DFT results

Compound; Symmetry; System; Method; Remark; Result
V2TiS3Se3; P3m1, no. 156; -; rVV10; -; "near-Fermi-level density of states (DOS, window half-width ≈ 0.2 eV) 0.476 states/eV per atom; spin polarization P close to the Fermi level 36.01 %; arithmetic mean of the Voigt and Reuss shear moduli 24.09 GPa; E_VRH 59.64 GPa; stiffness matrix element C11 104.7 GPa; stiffness matrix element C12 19.63 GPa"
HgBeGeTe4; I-4, no. 82; -; HSE06 hybrid DFT; -; E_form -0.2 eV/atom
RbCdIrH6; F-43m; -; N12; -; electron band mass 0.99 m₀
Sn2HfO6; P-31m, no. 162; +2.4% uniaxial deformation along [0001]; rev-vdW-DF2; without LO-TO splitting; highest-frequency Γ mode without LO–TO splitting 700 cm^-1
RhRuFeGe; F-43m, no. 216; -; r2SCAN meta-GGA; -; net spin moment 1.1 μB/atom
chalcopyrite MgSiP2; -; +2% strain along the [110] axis, no transverse cell relaxation; r2SCAN meta-GGA; -; "mean nearest-neighbour distance 2.336 Å; d_min(Mg–first shell) 2.560 Å; longest Mg–X distance (X = first-shell neighbor) 2.577 Å"
InSb3STe5; Pm; on the lattice of BiSb3STe5; r2SCAN+D3(BJ); -; calculated electronic band gap 0.3 eV
ScAu2Sn; I4/mmm; -; HSE06 hybrid DFT; doubtful: it includes the strain energy of another functional's geometry; E_form -0.6 eV/atom